{"compound": "GaAl5N5As", "space_group": "Cm", "method": "PET-OMAD-S (machine-learned potential)", "E_f [eV per atom]": -1.00}
{"compound": "ScTi2PdN", "space_group": "I4/mcm", "method": "r²SCAN", "E_f [eV per atom]": -1.22}
{"compound": "Ta2Mo3", "space_group": "R-3m", "method": "PET-OMat-S (machine-learned potential)", "E_f [eV per atom]": -0.16}
{"compound": "In2Al", "space_group": "I4/mcm", "method": "rev-vdW-DF2", "E_f [eV per atom]": 0.08}
{"compound": "Mn3Co4Sn", "space_group": "I4/mmm", "method": "HSE", "remark": "doubtful", "E_f [eV per atom]": -0.14}
{"compound": "BaPdCuGa", "space_group": "R3m", "method": "AM05", "E_f [eV per atom]": -0.43}
{"compound": "Ba2In2O5", "space_group": "C2/m", "method": "r2SCAN+D3(BJ)", "E_f [eV per atom]": -2.30}
{"compound": "CdHgC4N4Se3S", "space_group": "P1", "method": "r²SCAN", "E_f [eV per atom]": 0.18}